First-principles data

- monoclinic hafnium zirconium titanium nitride HfZr₂Ti₃N₆ (#12): HISS volume 10.5 Å³/atom
- monoclinic intermetallic Mg₆IrRh₂Cu₃ (#12), pressure: 12 GPa: BLYP volume 14.3 Å³/atom
- PbSnSSe (P2/m), -1.6% biaxial strain in the (010) plane: GGA-PBEsol energy relative to the unstrained cell 4.650 meV/atom, mean in-plane stress, positive in tension -1.835 GPa
- tetragonal GdCuOSe (#129), +0.75% [100] uniaxial strain: r²SCAN lowest optical phonon at the zone centre (negative if imaginary) 53.78 cm⁻¹